Compound, Space group, Case, Method, Result
Al4SiC4, P63mc, -, r²SCAN, lowest Γ-point phonon frequency excluding acoustic modes (imaginary reported as negative) 84.61 cm⁻¹
PbAl2O4, P6322, -, r²SCAN, lowest Γ-point phonon frequency excluding acoustic modes (imaginary reported as negative) -134.0 cm⁻¹
ScInN2, C2/m, -, PBEsol, lowest Γ-point phonon frequency excluding acoustic modes (imaginary reported as negative) 124.1 cm⁻¹; ⟨ε∞⟩ 9.524; directionally averaged long-wavelength refractive index 3.086
CaSnSe2, P4/mmm, -, PBEsol, lowest Γ-point phonon frequency excluding acoustic modes (imaginary reported as negative) 52.87 cm⁻¹
Co2NiCdN, P4/mmm, on the lattice of Co2NiZnN, r²SCAN, lowest Γ-point phonon frequency excluding acoustic modes (imaginary reported as negative) 157.9 cm⁻¹
Ga2NAs, P3m1, +1.5% biaxial (11-20) strain at constant perpendicular cell length, r²SCAN, lowest Γ-point phonon frequency excluding acoustic modes (imaginary reported as negative) 55.04 cm⁻¹
Mg4HgO5, I4/m, -, PBEsol, lowest Γ-point phonon frequency excluding acoustic modes (imaginary reported as negative) 104.2 cm⁻¹; ⟨ε∞⟩ 4.639; average κL at room temperature 3.887 W/m-K; in-plane (⊥ c) lattice thermal conductivity at room temperature 3.983 W/m-K; κph ∥ c at room temperature 3.695 W/m-K; Tr(κL)/3 at room temperature with zero isotopic mass variance 3.921 W/m-K
K2RhO2F, P-3m1, -, PBEsol, lowest Γ-point phonon frequency excluding acoustic modes (imaginary reported as negative) 102.1 cm⁻¹